Computed values

formula	symmetry	theory	remark	formation energy [eV/atom]	observed
Li₂GeCrS₆	R3	PET-OMat-S (machine-learned potential)	-	-0.47	-
ZnTe	P6₃mc	RPBE	-	-0.50	ZnTe (F-43m): formation enthalpy -28.1 kcal/mol (298 K)
InLiO	P4/mmm	DFT (LDA)	-	-1.36	-
SnSiO₄	P6₃mc	AM05	doubtful: it includes the strain energy of another functional's geometry	-1.74	-
InBiO2	P63/mmc	PBE+D3(BJ)	doubtful: it includes the strain energy of another functional's geometry	-0.90	-
ZrTiH₂	Pmmm	DFT-PBE	-	-0.37	-
CoCu	P2/m	vdW-DF-C09	doubtful: it includes the strain energy of another functional's geometry	0.14	-
Pt₃Zn₃Ga₂	Pmm2	PET-OMat-S (machine-learned potential)	-	-0.37	-